tetragonal Fe1 Pd2 Zn1(110) slab in P4/mmm, 7.8-Å-thick slab; WC; calculated E_g 0.00 eV
monoclinic Al5 Cu3 in C2/m; AM05; calculated E_g 0.00 eV